Within r²SCAN, a Mg-on-In substitution paired with a Mg-on-In substitution in bixbyite indium oxide (space group Ia-3) (ground-state structure at each charge state q) (remark: not checked against measurements) is found to have a lowest principal value of the elastic dipole (positive if it expands the crystal) (charge 0) of -12.5 eV, a middle principal value of the elastic dipole (positive if it expands the crystal) (charge 0) of -8.1 eV and a highest principal value of the elastic dipole (positive if it expands the crystal) (charge 0) of -4.2 eV.

Within GGA-PBEsol, Sb at an interstitial site in tetragonal HfSiO4 (hafnium silicate) (space group I41/amd) (in the energetically most favorable arrangement on its migration route) (remark: a rival form or path lies close; not checked against measurements) is found to have a lowest principal value of the elastic dipole (positive if it expands the crystal) (charge -1, Fermi level at the valence band top) of 10.0 eV, a middle principal value of the elastic dipole (positive if it expands the crystal) (charge -1, Fermi level at the valence band top) of 29.7 eV and a highest principal value of the elastic dipole (positive if it expands the crystal) (charge -1, Fermi level at the valence band top) of 50.2 eV.

Within r²SCAN, a C-on-Al substitution paired with a Ge-on-Al substitution in α-alumina (space group R-3c) (ground-state structure at each charge state q) (remark: the supercell may bias an open shell's anisotropy; not checked against measurements) is found to have a lowest principal value of the elastic dipole (positive if it expands the crystal) (charge +1, Fermi level at the valence band top) of -6.8 eV, a middle principal value of the elastic dipole (positive if it expands the crystal) (charge +1, Fermi level at the valence band top) of -6.8 eV and a highest principal value of the elastic dipole (positive if it expands the crystal) (charge +1, Fermi level at the valence band top) of 14.5 eV.

Within HSEsol, a F-on-O substitution paired with a Sc-on-Hf substitution in ordered Hf0.5Zr0.5O2 (space group Pc) (alloy with ordered site occupancies, energetically preferred defect structure taken separately for each charge) (remark: not checked against measurements) is found to have a lowest principal value of the elastic dipole (positive if it expands the crystal) (charge -2, Fermi level at the valence band top) of -1.6 eV, a middle principal value of the elastic dipole (positive if it expands the crystal) (charge -2, Fermi level at the valence band top) of 8.6 eV and a highest principal value of the elastic dipole (positive if it expands the crystal) (charge -2, Fermi level at the valence band top) of 17.0 eV.

Within r²SCAN, Pd on Ga's site in zinc-blende GaAs (space group F-43m) (in its lowest form at each charge) (remark: the spin is unsure) is found to have a lowest principal value of the elastic dipole (positive if it expands the crystal) (charge +1, Fermi level at the valence band top) of -3.0 eV, a middle principal value of the elastic dipole (positive if it expands the crystal) (charge +1, Fermi level at the valence band top) of 1.8 eV and a highest principal value of the elastic dipole (positive if it expands the crystal) (charge +1, Fermi level at the valence band top) of 1.8 eV.

A Ga-on-Sn substitution paired with a Ta-on-Sn substitution in rutile tin dioxide (ground-state structure at each charge state q) was studied in HSE (remark: the supercell may bias an open shell's anisotropy; not checked against measurements), where its lowest principal value of the elastic dipole (positive if it expands the crystal) (charge +1, Fermi level at the valence band top) equals -13.6 eV, its middle principal value of the elastic dipole (positive if it expands the crystal) (charge +1, Fermi level at the valence band top) equals -9.5 eV and its highest principal value of the elastic dipole (positive if it expands the crystal) (charge +1, Fermi level at the valence band top) equals 1.4 eV.

Ca on Ga's site next to Zn on Ga's site in wurtzite GaN (space group P63mc) (in its lowest form at each charge) was studied in HSE (remark: not checked against measurements), where its lowest principal value of the elastic dipole (positive if it expands the crystal) (charge -1, Fermi level at the valence band top) equals 13.3 eV, its middle principal value of the elastic dipole (positive if it expands the crystal) (charge -1, Fermi level at the valence band top) equals 16.6 eV and its highest principal value of the elastic dipole (positive if it expands the crystal) (charge -1, Fermi level at the valence band top) equals 17.0 eV.

S on O's site in alpha-quartz GeO2 (space group P3121) (in its lowest form at each charge) was studied in r²SCAN (remark: not checked against measurements), where its lowest principal value of the elastic dipole (positive if it expands the crystal) (charge 0) equals 2.3 eV, its middle principal value of the elastic dipole (positive if it expands the crystal) (charge 0) equals 3.9 eV and its highest principal value of the elastic dipole (positive if it expands the crystal) (charge 0) equals 7.9 eV.

Within r²SCAN, a Si-on-Ga substitution paired with a Zn-on-Ga substitution in beta-gallium oxide (ground-state structure at each charge state q) (remark: the supercell may bias an open shell's anisotropy; not checked against measurements) is found to have a lowest principal value of the elastic dipole (positive if it expands the crystal) (charge +1, Fermi level at the valence band top) of -5.5 eV, a middle principal value of the elastic dipole (positive if it expands the crystal) (charge +1, Fermi level at the valence band top) of -1.5 eV and a highest principal value of the elastic dipole (positive if it expands the crystal) (charge +1, Fermi level at the valence band top) of 0.1 eV.

Within HSE, C on Si's site next to Cl on C's site in 4H-SiC (space group P63mc) (in its lowest form at each charge) (remark: not checked against measurements) is found to have a lowest principal value of the elastic dipole (positive if it expands the crystal) (charge +3, Fermi level at the valence band top) of -11.0 eV, a middle principal value of the elastic dipole (positive if it expands the crystal) (charge +3, Fermi level at the valence band top) of 2.9 eV and a highest principal value of the elastic dipole (positive if it expands the crystal) (charge +3, Fermi level at the valence band top) of 15.5 eV.

Within DD-r2SCAN, a La-on-Hf substitution paired with a Ta-on-Hf substitution in monoclinic hafnium oxide (space group P21/c) (ground-state structure at each charge state q) (remark: the supercell may bias an open shell's anisotropy; not checked against measurements) is found to have a lowest principal value of the elastic dipole (positive if it expands the crystal) (charge +1, Fermi level at the valence band top) of 6.5 eV, a middle principal value of the elastic dipole (positive if it expands the crystal) (charge +1, Fermi level at the valence band top) of 15.3 eV and a highest principal value of the elastic dipole (positive if it expands the crystal) (charge +1, Fermi level at the valence band top) of 23.5 eV.

A Be-on-Al substitution paired with a Be-on-Al substitution in w-aluminum nitride (ground-state structure at each charge state q) was studied in r²SCAN (remark: the pair may not be bound; not checked against measurements), where its lowest principal value of the elastic dipole (positive if it expands the crystal) (charge -2, Fermi level at the valence band top) equals -21.6 eV, its middle principal value of the elastic dipole (positive if it expands the crystal) (charge -2, Fermi level at the valence band top) equals -2.7 eV and its highest principal value of the elastic dipole (positive if it expands the crystal) (charge -2, Fermi level at the valence band top) equals -1.9 eV.